DFT results

Crystal; System; Theory; Result
first transition state in the aqueous cleavage of the Si-O bond of Si(OH)3-OSiH3 (a cluster model of SiO2) by water (helped by H2PO4⁻); "3 further explicit waters, etchant at 1 mol/L, associative path; at this point: Si-O forms"; B3LYP-D4/C-PCM; "interatomic distance r(Si-O) for the bond to the departing group 1.681 Å; magnitude of the imaginary frequency ν‡ 122 cm⁻¹; Si-O distance (forming bond) 2.259 Å; forming bond–leaving group bond angle 177 degrees"
second transition state in the aqueous cleavage of the Si-O bond of Si-OH at a corner of the cage Si4O6, whose other corners bear H (a cluster model of SiO2) by HF with H3O⁺; "3 further explicit waters, etchant at 1 mol/L, its parts already together, associative path; at this point: H transfer"; B3LYP-D4/C-PCM; "interatomic distance r(Si-O) for the bond to the departing group 1.731 Å; magnitude of the imaginary frequency ν‡ 387 cm⁻¹"